crystal  symmetry  functional  remark  result
CaBiPuO6  P-31c  r2SCAN+U  -  mean Bader charge (Ca) 1.67 e; mean Bader charge (Bi) 2.00 e; mean Bader charge (Pu) 2.72 e; mean Bader charge (O) -1.07 e
HfRh6Al5  Cmmm  r²SCAN  -  theoretical band gap 0.00 eV
KMnCl3·2H2O  P-1  r2SCAN+U  -  gap slope with pressure 103 meV/GPa; theoretical gap slope with log volume -1.95 eV; theoretical least direct gap slope with log volume -1.86 eV; log moment slope with log volume 0.00; hydrostatic bulk modulus 18.9 GPa
PrSCl  P21/c  r2SCAN+rVV10  4f levels left out  theoretical least direct gap 3.09 eV
Ti3NbFe  C2/m  r²SCAN  -  formation energy 0.00 eV/atom
Cs2TcI2Br4  I4/mmm  r2SCAN+rVV10  -  mean electron effective mass 5.70 m_e
barium iron arsenide  I4/mmm  r²SCAN  -  states at the Fermi level 0.086 per eV per atom
La2Co2SnC  Immm  r²SCAN  -  shear modulus 30.7 GPa; Young's modulus 82.3 GPa; Poisson ratio 0.34; density 7.20 g/cm³; hydrostatic bulk modulus 82.9 GPa; universal anisotropy index 1.3